DFT results

Task: estimate the PBEsol result for a neutral Nb vacancy in Nb6RuAu in Pm-3 (32-atom cell, from the pure elements).
Answer: ΔEf 3.1 eV

Q: What does LDA give for a (111) film of Cu3Sn (about 9 Å thick, with Al for the outermost Sn)?
A: The work function φ is 4.9 eV.

Task: estimate the r²SCAN+SOC result for GaIr2SiY in P4/nmm.
Answer: electronic density of states near the Fermi level (within about 0.4 eV) 0.482 states/eV per atom

Q: What does WC give for a (111) surface slab of GaTi3 (about 9 Å thick, with gold in place of the outermost gallium)?
A: The electronic density of states near the Fermi level (within about 0.2 eV) is 1.278 states/eV per atom, the DOS spin polarization near EF is -0.95 % and the maximum spin magnetic moment on a single atom is 0.220 Bohr magnetons.

Task: estimate the rVV10 result for a two-dimensional crystal of CoFeTe4 in P2/m (2-layer).
Answer: work function φ 4.9 eV

Task: estimate the evGW0@PBEsol result for AgBC4N4 (silver tetracyanoborate) in P-43m.
Answer: 50th-percentile optical transition energy 12.72 eV

Q: What does HISS give for a HfO6PbSr2(010) slab in P21/c (5.9 Å thick)?
A: The VBM depth below vacuum is 6.6 eV.

Task: estimate the PET-OMAD-S (machine-learned potential) result for GaScAlN2P in Cm.
Answer: atomic volume 15 Å^3/atom

Task: estimate the WC result for Mn3Rh in Pm-3m.
Answer: calculated Eg 0.0 eV

Task: estimate the r2SCAN result for a Ge substitutional on P in AgPS4 in P-1 (site fraction 1/6) (remark: doubtful: the moment doesn't fit the electron count, so bands are partly filled on this k-mesh).
Answer: net magnetic moment of the simulation cell (spin only) 0.750 Bohr magnetons and maximum spin magnetic moment on a single atom 0.133 Bohr magnetons

Q: What does PET-MAD-S 1.6 (machine-learned potential) give for a Cl substitutional on P in PV3 in Pm-3n (site fraction 1/8)?
A: The substitutional energy is 4.1 eV.

Task: estimate the HSEsol result for the (100) surface of Co3Si in Pmmn (7.9 Å film).
Answer: net spin moment 1.3 μB per atom

Task: estimate the LDA result for an As substitutional on Se (next to 1 Hf and 2 Ti) in a sheet of Hf2Se10Ti2V (with 10% arsenic) (remark: doubtful).
Answer: work function φ 5.5 eV

Task: estimate the rev-vdW-DF2 result for ordered TaSe0.25S2.75 in Pm.
Answer: atomic volume 19 Å^3/atom

Task: estimate the HSE06 result for the (110) surface of MgScAu2 in Fm-3m (9.3 Å film).
Answer: calculated Eg 0.0 eV

Q: What does LDA give for a Sn substitutional on Bi in BiNaO6Zr2 in R3 (site fraction 1/4)?
A: The calculated electronic gap between occupied and empty levels is 0.132 eV.

Task: estimate the r2SCAN result for a neutral N interstitial in Mg8Rh2Au in P-1 (33-atom cell, from the pure elements).
Answer: ΔEf -0.4 eV

Q: What does PBEsol give for a Pd substitutional on Ta in LaTaO4 (lanthanum tantalate) in Cmc21 (with 12.5% palladium) (remark: doubtful: the cells may be in different spin or electronic states, so their differences needn't come from the stated change)?
A: The maximum spin magnetic moment on a single atom is 0.320 Bohr magnetons.

Q: What does r2SCAN give for an Al substitutional on Ga (next to 1 Ga, 1 S and 2 Te) in a sheet of Ga3SSeTe (with 5.56% aluminum) (remark: doubtful)?
A: The electron affinity is 3.6 eV.

Q: What does r²SCAN+rVV10 give for a FeNi3(100) slab in P4/nmm (6.1 Å thick)?
A: The work function φ is 4.4 eV.

Q: What does r2SCAN give for a Na substitutional on Ca in CaCrMnP2 in I-4m2 (site fraction 1/5) (remark: doubtful: it includes the strain energy of another functional's geometry)?
A: The substitutional energy is 1.5 eV.

Task: estimate the r2SCAN result for a neutral Au vacancy in Y3AuAl3Si2 in P31m (54-atom cell).
Answer: electronic density of states near the Fermi level (within about 0.4 eV) 0.395 states/eV per atom

Task: estimate the r2SCAN result for PbS2Sn in R-3m.
Answer: unit cell dimension a 4.169 Å and cell parameter along the c axis 20.42 Å

Task: estimate the PBEsol result for a Lu substitutional on Sc (next to 1 In, 12 Ni and 3 Sc) in InNi8Sc3 in P3m1 (with 11.1% lutetium).
Answer: electronic density of states near the Fermi level (within about 0.4 eV) 0.839 states/eV per atom

Task: estimate the PBEsol+DMFT result for Mn11Si5 in Pm-3m.
Answer: largest paramagnetic-state d-shell local moment at long times 2.248 Bohr magnetons and maximum instantaneous local moment of a d shell 2.712 Bohr magnetons

Q: What does HISS give for a Ni6S2Si(100) slab in I4mm (3.5 Å thick)?
A: The electronic density of states near the Fermi level (within about 0.2 eV) is 0.301 states/eV per atom.

Q: What does HSE12 give for La6AgAuO12 in C2/m?
A: The 50th-percentile optical transition energy is 9.396 eV.

Q: What does r2SCAN give for Mo6Nb2W in C2/m?
A: The electronic density of states near the Fermi level (within about 0.2 eV) is 0.489 states/eV per atom.

Q: What does BEEF-vdW give for NbNiSi in Pnma?
A: The electronic density of states near the Fermi level (within about 0.4 eV) is 0.617 states/eV per atom.

Task: estimate the HSE06 result for the (100) surface of ScHf2Zn9 in C2/m (4.2 Å film).
Answer: work function φ 4.1 eV

Q: What does BEEF-vdW give for MnNi5Pt2 in Pmmm?
A: The electronic density of states near the Fermi level (within about 0.4 eV) is 1.323 states/eV per atom, the DOS spin polarization near EF is -27.63 % and the maximum spin magnetic moment on a single atom is 3.303 Bohr magnetons.

Task: estimate the r2SCAN result for CSi4 in Imm2.
Answer: unit cell dimension a 3.502 Å, b-axis length 17.64 Å and cell parameter along the c axis 5.047 Å